First-principles data

- ordered Hf0.75Zr0.25Se2, nanosheet, both in-plane lattice constants changed by +0.75%: WC calculated minimum direct band gap 0.587 eV